{"compound": "alpha-gallium nitride", "system": "hydrogen interstitial complexed with a gallium vacancy defect, charge -1, spin 1/2, about C1 symmetry, nucleus: Ga with 4 N at 1.93 to 1.95 Å, 1.93 Å from the atom with the most spin", "method": "PBEsol on HSE06 geometries", "remark": "the isotropic part lacks core polarization", "Fermi contact term for ⁶⁹Ga [MHz]": -77.9, "anisotropic part (A∥ − a_iso)/2 of the ⁶⁹Ga hyperfine interaction [MHz]": 0.69}